First-principles data

| formula | system | functional | remark | length of the hop over the barrier [Å] | largest net move of an atom of the glass in the hop over the barrier [Å] | barrier of that single hop from its shallower side (at coarser settings) [eV] | barrier of that single hop from its deeper side (at coarser settings) [eV] |
|---|---|---|---|---|---|---|---|
| low-density amorphous SiO2 network | one NH3 molecule, diffusion bottleneck of a single cell, in an Si8O8 ring, centered 2.74 Å from the closest atom of the guest-free glass, closest contact d(H–O) = 2.21 Å | r2SCAN+rVV10 | the glass is a bond-switching model; the top is approximate, as no saddle converged | 5.0 | 0.1 | 0.31 | 0.32 |